Simulation summary

CuAgAl (#74) by EAM (force field) -> incompressibility 101 GPa
SnGeO4 (Pnc2) by LAK -> average electron effective mass 0.21 m₀